Simulation summary

Calculations on the (11-20) surface of HfSiC2 (R3m) (8.3 Å film) with DFT-PBE yield a surface energy σ of 1.4 J/m².
Calculations on 2H-SnS2 (P-3m1) with PBE+D3(BJ) yield a hole effective mass (harmonic mean over directions) of 0.665 m0.
With DFT-PBEsol, we obtain for ZnLiPTe2Se2 (C2) a CBM effective mass of 0.67 m0.
Experiment gives bulk AuTeI (P21/c) an optical gap of 0.9 eV (approximate value, spectral reflectance). Calculations on AuTeI(0 0 1) (P21/c) (7.1 Å thick film) with DFT-PBEsol yield a calculated electronic band gap of 1.3 eV.
Calculations on neutral H in an interstitial position in TiHfC2 (R-3m) (supercell of 28 atoms) with DFT-PBE yield a largest host-atom relaxation distance of 0.105 Å.
With r²SCAN+rVV10, we obtain for TiSi(0 1 0) (Cmmm) (8.2 Å thick film) (remark: doubtful: it includes the strain energy of another functional's geometry) a surface energy σ of 1.4 J/m².
With DFT-PBE, we obtain for orthorhombic ZnGeN2(1 0 0) (8.2 Å thick film) an EA of 4.4 eV.
Calculations on Si9Ge3N16 (P1) with MACE-MPA-0 (machine-learned potential) yield a shear modulus (VRH average) of 118.0 GPa, a VRH Young's modulus of 296.5 GPa and a ν_H of 0.256.
With vdW-DF-cx, we obtain for a sheet of SnSTe (P3m1) (4 layers) a D(E) averaged from about 0.2 eV below to about 0.2 eV above E_F of 0.348 states/eV per atom.
With PET-OMAD-S (machine-learned potential), we obtain for epsilon-SnCu3(1 0 0) (Pmmn) (8.5 Å thick film) a surface energy σ of 1.0 J/m².
Calculations on PdRuGdSi2(1 0 0) (I-4m2) (4.1 Å thick film) with DFT (r2SCAN) (remark: doubtful: it includes the strain energy of another functional's geometry) yield a surface energy σ of 1.9 J/m².
With r²SCAN+D3(BJ), we obtain for a sheet of Ga2TeSe (R3m) (1 layer) (remark: doubtful) a valence band maximum below the vacuum level of 5.3 eV.
With AM05, we obtain for GaBAs2 (R3m) a calculated minimum direct energy gap of 0.177 eV.
With DFT (r2SCAN), we obtain for Sb substituting for Sn (site 1 of 4) in Sn2Si5 (R3m) (1 in 12) a D(E) averaged from about 0.4 eV below to about 0.4 eV above E_F of 0.161 states/eV per atom.
Calculations on a neutral Mo vacancy defect in 3R-MoTe2 (R3m) (Mo-rich limit, 36-atom supercell) with r²SCAN+rVV10 yield an E_form of 3.8 eV.
With r²SCAN+D3(BJ), we obtain for a 2D slab of TiZr2HfSe8 (P2/m) (2 layers thick) a calculated minimum direct energy gap of 0.386 eV.